Calculated properties

formula  space group  system  functional  work function [eV]
(001) TaV2Ge6 surface  C222  19.8 Å film  r2SCAN meta-GGA  4.5